{"compound": "Fe2Cr2As2O9", "space_group": "Pbam", "method": "r²SCAN+U", "incompressibility [GPa]": 98}
{"compound": "Zr3Se4", "space_group": "Cmmm", "method": "r²SCAN, from the optical spectrum", "intraband plasma energy ħω_p [eV]": 4.55}
{"compound": "CsAlTiO4", "space_group": "F-43m", "method": "r²SCAN, static, by perturbation theory", "largest static nonlinear optical coefficient d for parallel polarisations [pm/V]": 4.41, "powder average of the second-order non-linear coefficient d at zero frequency [pm/V]": 3.23}
{"compound": "MnTiGeO5", "space_group": "P-1", "method": "PBEsol, on the structure from r²SCAN+U", "electronic dielectric constant calculated with PBEsol": 5.58}
{"compound": "Nb2CoB2", "space_group": "P4/mbm", "method": "r2SCAN", "largest local moment [μ_B]": 1.70, "magnetisation μ0M [T]": 0.42, "abs(P(EF)) [%]": 6, "energy gain of the FM state over the most stable alternative spin configuration [meV per magnetic atom]": 18}
{"compound": "Zr5NCl3", "space_group": "P-3m1", "method": "r²SCAN, from the Fermi surface", "average plasma frequency [eV]": 1.65}
{"compound": "MgBeS2", "space_group": "Pna21", "system": "(110) surface", "method": "r2SCAN", "ionization potential [eV]": 6.97}
{"compound": "GaZrNbO6", "space_group": "I-4", "method": "r2SCAN", "net magnetization [μ_B/atom]": 0.00}
{"compound": "TiSn3O8", "space_group": "Immm", "method": "HSE06", "phonon thermal conductivity κph at 300 K in the best heat-conducting direction, calculated with HSE06 [W/mK]": 25.98}
{"compound": "RbBa3Ca12Nb16O48", "space_group": "Pmmm", "method": "r2SCAN", "incompressibility [GPa]": 185}
{"compound": "Cs4HgGa12Sb6P4", "space_group": "I-42m", "method": "r2SCAN", "calculated density [g/cm³]": 5.67, "decomposition energy (negative if stable) [meV atom⁻¹]": 68, "crystal binding energy relative to isolated atoms [eV/atom]": 2.80}
{"compound": "HgGa2Al2", "space_group": "R-3m", "method": "r²SCAN+rVV10", "degree of current spin polarization (negative when minority-spin dominated) [%]": 0.00, "vF (rms) [10⁵ m/s]": 12.26, "lowest Drude plasma frequency in any crystal direction [eV]": 7.41, "ρλ figure of merit [10⁻¹⁶ Ω m²]": 8.3, "resistivity × electron MFP, best axis [10⁻¹⁶ Ω m²]": 7.4, "ρ0λ along the worst transport axis [10⁻¹⁶ Ω m²]": 11.0}
{"compound": "YAgSe2", "space_group": "P3m1", "system": "temperature: 900, bands: hse06, carriers: holes, doping: 19", "method": "strained cells' stresses (r²SCAN)", "AMSET input longitudinal modulus [GPa]": 76}
{"compound": "La2BeSiO6(331)", "space_group": "Fm-3m", "method": "r2SCAN", "surface formation energy [J/m^2]": 1.13}
{"compound": "GeSiB6", "space_group": "Imma", "method": "r²SCAN with the gap of HSE06, with independent particles", "maximum principal index of refraction at λ = 1550 nm": 3.40}
{"compound": "TiAl3", "space_group": "I4/mmm", "method": "r2SCAN", "G-modulus [GPa]": 97, "modulus of elasticity in tension [GPa]": 227, "experiment": "TiAl3 (D0_22, I4/mmm): Young's modulus = 215.7 GPa; TiAl3 (tI8, I4/mmm): shear modulus = 93 GPa (polycrystal, average of single-crystal constants)"}
{"compound": "Ni2GaO4(100)", "space_group": "Pmma", "method": "r2SCAN", "ionization potential [eV]": 5.79}
{"compound": "K2AuAl3Te6", "space_group": "C2/c", "method": "r²SCANh", "formation enthalpy [eV/atom]": -0.81}
{"compound": "As2Cl5", "space_group": "P-1", "method": "G0W0@r²SCAN, before the exciton", "calculated G0W0 band gap without excitonic effects [eV]": 4.17}
{"compound": "Sc4Rh3Ir", "space_group": "P4/mmm", "method": "r2SCAN", "calculated density [g/cm³]": 8.54, "decomposition energy (negative if stable) [meV atom⁻¹]": 1, "crystal binding energy relative to isolated atoms [eV/atom]": 6.04, "DOS(EF) [per eV per atom]": 0.25}
{"compound": "Bi4CoRh3Te4", "space_group": "R3", "system": "temperature: 600, bands: hse06, carriers: holes, doping: 19", "method": "phonons at Γ and the response to a field (r²SCAN+rVV10)", "static dielectric constant εs (AMSET input)": 43.2, "effective PO phonon energy ħω_PO [meV]": 21}
{"compound": "Mo2Zn3Ga(10-12)", "space_group": "P63/mmc", "method": "r2SCAN", "surface formation energy [J/m^2]": 1.87}
{"compound": "Mg4SiN4", "space_group": "Cmcm", "method": "r2SCAN", "calculated band gap [eV]": 2.70}
{"compound": "In5As3S3", "space_group": "Pmm2", "method": "r²SCAN+rVV10", "G-modulus [GPa]": 15, "modulus of elasticity in tension [GPa]": 39}
{"compound": "Fe3PdAs8", "space_group": "P2/m", "method": "r2SCAN", "formation enthalpy [eV/atom]": -0.18}
{"compound": "CsAlSb4", "space_group": "Pnma", "method": "r²SCAN+rVV10", "incompressibility [GPa]": 26}
{"compound": "YCu2", "space_group": "Imma", "method": "PBEsol", "electron-phonon resistivity at 300 K along the direction of highest conductivity [micro-ohm cm]": 19.63, "resistivity anisotropy ρ_max/ρ_min": 1.71, "phonon-limited electrical resistivity at 77 K from the Ziman formula [micro-ohm cm]": 4.88, "temperature coefficient of the phonon-limited resistivity at 300 K [% per K]": 0.350, "Drude relaxation time at 300 K [fs]": 10.4, "Drude plasma frequency ωp from PBEsol [eV]": 4.26}
{"compound": "LaGeSbO6", "space_group": "P312", "system": "temperature: 300, grain: 20", "method": "Boltzmann equation in r²SCAN", "κl,avg (300 K, phonon BTE, r2SCAN) [W/mK]": 9.22, "300 K lattice thermal conductivity (LTC) in the lowest-κ direction from r2SCAN Boltzmann transport calculations [W/mK]": 7.52, "r2SCAN Boltzmann-transport lattice thermal conductivity anisotropy (highest/lowest direction) at 300 K": 1.34, "mean ratio of phonon line width to phonon frequency at 300 K (DFT-BTE, r2SCAN) [%]": 1.15, "fractional contribution of intermode tunnelling to κph at T = 300 K from the phonon Boltzmann equation in r2SCAN [%]": 2.47, "r2SCAN orientationally averaged lattice thermal conductivity κ_lat for 20 nm grains at 300 K [W/mK]": 4}
{"compound": "Hf4TiSn3O16", "space_group": "P1", "method": "HSE06", "calculated minimum vertical gap between the valence and conduction bands [eV]": 4.83}
{"compound": "NaBaHgBi", "space_group": "F-43m", "method": "r²SCAN+rVV10", "calculated density [g/cm³]": 7.20, "decomposition energy (negative if stable) [meV atom⁻¹]": 9, "crystal binding energy relative to isolated atoms [eV/atom]": 2.40}
{"compound": "RbKTe2", "space_group": "Pbam", "method": "r²SCAN+rVV10 with independent particles and HSE06's gap, at long wavelengths", "IPA birefringence Δn(0) in the static limit": 0.640, "static refractive index in the independent-particle approximation": 2.38}
{"compound": "ZnGa2Te2Se2(011)", "space_group": "C2", "method": "r²SCAN+rVV10", "surface formation energy [J/m^2]": 0.52}